{"compound": "SnAu2In2", "space_group": "No. 156", "method": "SCAN", "remark": "doubtful", "density of states within about 0.2 eV of the Fermi level [states/eV per atom]": 0.426}
{"compound": "Tl4Cs4Te4SeS", "space_group": "No. 2", "system": "-0.75% equibiaxial strain in (001)", "method": "r2SCAN", "computed band gap [eV]": 0.00}